DFT results

MACE-MPA-0+D3(BJ) (machine-learned potential) predicts that MgH$_4$ZnO$_4$ (space group P2/m) ((100) in-plane biaxial strain of +1.2%) has a strain energy per atom of 1.393 meV/atom and a mean in-plane stress σ$_∥$ (positive = tensile) of 2.253 GPa.
GGA-PBEsol gives Cs2Sn2Cl3Br3 (space group Pmm2) (-2.4% biaxial strain in the (001) plane) a strain energy per atom of 5.359 meV/atom and a mean in-plane stress σ$_∥$ (positive = tensile) of -0.996 GPa.
MEAM (force field) predicts that C36 Laves phase TiCo$_2$ (+1% uniaxial deformation along [0001]) has a strain energy per atom of 0.889 meV/atom and a σ$_{uniaxial}$ (tensile > 0) of 2.353 GPa.
GGA-PBE predicts that zincblende cadmium sulfide (ε$_{biax}$ = +3% in the (001) plane, all other strains zero) has a strain energy per atom of 15.49 meV/atom and a mean in-plane stress σ$_∥$ (positive = tensile) of 2.985 GPa.
CHGNet 0.3.0 (machine-learned potential) gives YCd$_4$PO$_4$ (space group P4/mmm) ((001) in-plane biaxial strain of +1.6%) a strain energy per atom of 4.824 meV/atom and a mean in-plane stress σ$_∥$ (positive = tensile) of 2.747 GPa.
PET-OMAD-S+D3(BJ) (machine-learned potential) gives Bi2SbTe3 (space group P3m1) (-1% biaxial strain in the (0001) plane) a strain energy per atom of 0.748 meV/atom and a mean in-plane stress σ$_∥$ (positive = tensile) of -0.399 GPa.
MACE-MPA-0+D3(BJ) (machine-learned potential) gives CdZrO3 (space group R3c) (+0.5% biaxial strain in the (10-10) plane) a strain energy per atom of 0.450 meV/atom and a mean in-plane stress σ$_∥$ (positive = tensile) of 1.090 GPa.
MACE-MPA-0+D3(BJ) (machine-learned potential) predicts that MgZn$_5$O$_6$ (space group P3m1) ((10$\bar{1}$0) in-plane biaxial strain of +1.6%) has a strain energy per atom of 3.463 meV/atom and a mean in-plane stress σ$_∥$ (positive = tensile) of 2.861 GPa.
GGA-PBE gives MgSc$_2$C$_2$ (space group P$\bar{6}$m2) ((0001) in-plane biaxial strain of +1%) a strain energy per atom of 2.072 meV/atom and a mean in-plane stress σ$_∥$ (positive = tensile) of 2.250 GPa.
PET-OMAD-S (machine-learned potential) gives MgZn$_4$S$_5$ (space group R3m) ((0001) in-plane biaxial strain of +3%) a strain energy per atom of 15.02 meV/atom and a mean in-plane stress σ$_∥$ (positive = tensile) of 3.859 GPa.
GGA-PBE gives CdHgSSe (space group P3m1) (+1.5% uniaxial strain along [11-20]) a strain energy per atom of 0.722 meV/atom and a σ$_{uniaxial}$ (tensile > 0) of 0.602 GPa.
GGA-PBEsol gives Cd$_2$Hg$_2$Se$_3$Te (space group Pm) ([100]–[001] shear strain: +6.75%) a strain energy per atom of 4.963 meV/atom and a stress in shear of 0.780 GPa.
GGA-PBEsol gives Fe$_5$B$_2$P (space group I4/mcm) ((001) in-plane biaxial strain of +1.5%) (remark: doubtful) a strain energy per atom of 3.770 meV/atom.
HSE06 predicts that CdZn$_3$O$_4$ (space group Pm) (ε$_{biax}$ = +3% in the (001) plane, all other strains zero) (remark: doubtful: it includes the strain energy of another functional's geometry) has a strain energy per atom of 42.24 meV/atom.
SevenNet-l3i5 (machine-learned potential) gives TiCrO3 (space group R32) (+2% biaxial strain in the (0001) plane) a strain energy per atom of 6.364 meV/atom and a mean in-plane stress σ$_∥$ (positive = tensile) of 4.723 GPa.
PBE+D3(BJ) gives beta-copper(I) chloride ([1$\bar{1}$00] axis strained by +2%, remaining dimensions unchanged) a strain energy per atom of 1.348 meV/atom and a σ$_{uniaxial}$ (tensile > 0) of 1.122 GPa.
GGA-PBEsol gives HfGe$_2$Si$_3$N$_8$ (space group Pm) ((100) in-plane biaxial strain of +0.8%) a strain energy per atom of 1.383 meV/atom and a mean in-plane stress σ$_∥$ (positive = tensile) of 2.257 GPa.
LDA gives AgMg$_2$GaSe$_4$ (space group Pmn2$_1$) ((010) in-plane biaxial strain of +2.4%) a strain energy per atom of 6.497 meV/atom and a mean in-plane stress σ$_∥$ (positive = tensile) of 1.734 GPa.
SevenNet-0 (machine-learned potential) gives tetragonal zircon bismuth vanadate (space group I4$_1$/amd) (-1.2% uniaxial deformation along [110]) a strain energy per atom of 0.242 meV/atom and a σ$_{uniaxial}$ (tensile > 0) of -0.444 GPa.
PET-OMat-S (machine-learned potential) predicts that an isolated sheet of InGaSSe (uniaxial strain ε$_{xx}$ = +1%, x ∥ shortest lattice vector) has a strain energy per atom of 0.469 meV/atom and a 2D uniaxial stress σ (positive in tension) of 0.482 N/m.
rev-vdW-DF2 gives CdPbSSe (space group R3m) (-1% biaxial strain in the (10-10) plane) a strain energy per atom of 1.416 meV/atom and a mean in-plane stress σ$_∥$ (positive = tensile) of -0.895 GPa.
PET-MAD-S 1.6+D3(BJ) (machine-learned potential) gives W$_4$S$_3$Se$_5$ (space group P3m1) (ε$_{biax}$ = +2% in the (0001) plane, all other strains zero) a strain energy per atom of 12.82 meV/atom and a mean in-plane stress σ$_∥$ (positive = tensile) of 4.984 GPa.
MACE-MPA-0 (machine-learned potential) predicts that Al$_2$InGa$_3$Sb$_6$ (space group P31m) (ε$_{biax}$ = +2.4% in the (0001) plane, all other strains zero) has a strain energy per atom of 12.34 meV/atom and a mean in-plane stress σ$_∥$ (positive = tensile) of 2.532 GPa.
MACE-MPA-0 (machine-learned potential) gives calcite-type gallium borate ((0001) in-plane biaxial strain of +2%) a strain energy per atom of 10.21 meV/atom and a mean in-plane stress σ$_∥$ (positive = tensile) of 8.821 GPa.